Calculated properties

SrGa2O4 in Fd-3m; HSE06; formation energy -2.09 eV/atom
tetragonal MgSc$_{3}$Pd$_{2}$ in P4/mmm, (110) surface, 11.9 Å thick film; PBEsol; calculated band gap 0.00 eV
trigonal La$_{7}$YCo$_{3}$ in P3, neutral oxygen interstitial (O$_\text{i}$), supercell size: 33 atoms, reference: pure elements; PBEsol; formation energy -5.42 eV
Cu4Zn5 in I4/mmm; SOGGA; density of states within about 0.4 eV of the Fermi level 0.240 states/eV per atom